crystal, space group, case, functional, remark, spin density integrated over the atom's Voronoi cell [electrons]
zinc-blende GaP, F-43m, "Au on Ga's site, charge +1, spin 3/2, about Td symmetry, nucleus: Au with 4 P at 2.42 Å, part of the defect and with the most spin", DD-PBE0 on HSE06 geometries, the ground state is unsure, 0.468